Simulation summary

Sr3ZnO4 (space group Cmmm), (221) facet, top layer O, then 2 Sr, from the bulk band edges
functional: DFT-HSE06
electron affinity χ: 0.89 eV